Task: estimate the HSE06 ΔSCF on r2SCAN geometries result for an interstitial C atom (C_{i}) in monoclinic zirconium dioxide (charge +2, atom: Zr with 7 O at 2.03 to 2.28 Å and 1 C at 2.64 Å, 2.6 Å from the defect) (remark: such values missed their lab check, which had only other elements).
Answer: ΔE_B(Zr 3d) relative to the perfect crystal 0.69 eV